DFT results

## H_i in a-In-Nb-O (In:Nb = 5:1)
HISS results
remark: a learned potential made the glass; not checked against measurements; some of its traps are shallow in r2SCAN, and may ionise in a larger cell
standard deviation over sites of the energy as a hydroxyl beside two trapped electrons less that as a hydride (charge -1): 0.45 eV